Simulation summary

Within DFT-r2SCAN, BaPb3SbSe2Br (space group Immm) is found to have a formation energy from the elements of -0.91 eV per atom. Within DFT-HSE06, Rb₂TlTaSe₄ (space group I-42m) is found to have a calculated band gap of 3.03 eV.